Calculated properties

[RPBE//rev-vdW-DF2] CHCHC(C(C)(CH))CHCHC adsorbed on Ru(10-11) (remark: the same calculation in rev-vdW-DF2 missed its lab check): formation energy (against CH4(g) and H2(g)) = 11.14 eV